DFT results

PBEsol on HSE06 geometries run on monoclinic ZrO2 (P21/c, #14), complex formed by Ta replacing Zr and Sr replacing Zr, charge state -2, total spin 1/2, approximate point group C1 finished: net spin on all the O atoms = 0.28 electrons, net spin on all the Sr atoms = 0.00 electrons, net spin on all the Ta atoms = 0.46 electrons, net spin on all the Zr atoms = 0.26 electrons